DFT results

At the HSE06 level, Tc on Ge's site in rutile GeO2 [P42/mnm] (charge +1, spin 1, about C2h symmetry, nucleus: Tc with 6 O at 1.91 to 1.94 Å, part of the defect and with the most spin) (remark: transition-metal guests' couplings missed their lab check; the ground state is unsure; the orbital term is left out, and may be large) shows a ⁹⁹Tc HFC tensor principal component closest to zero of -173 MHz, a ⁹⁹Tc hyperfine A-tensor eigenvalue with the middle absolute value of -343 MHz, a ⁹⁹Tc principal hyperfine coupling constant of largest magnitude of -361 MHz and a ⁹⁹Tc isotropic HFCC from core polarisation alone of -81.3 MHz.
At the HSE06 level, substitutional Tc on the Sn site (Tc_Sn) in rutile SnO2 [P42/mnm, No. 136] (charge 0, spin 3/2, about D2h symmetry, nucleus: Tc with 6 O at 2.02 to 2.03 Å, part of the defect and with the most spin) (remark: transition-metal guests' couplings missed their lab check; the orbital term is left out, and may be large) shows a ⁹⁹Tc HFC tensor principal component closest to zero of -323 MHz, a ⁹⁹Tc hyperfine A-tensor eigenvalue with the middle absolute value of -331 MHz, a ⁹⁹Tc principal hyperfine coupling constant of largest magnitude of -345 MHz and a ⁹⁹Tc isotropic HFCC from core polarisation alone of -80.1 MHz.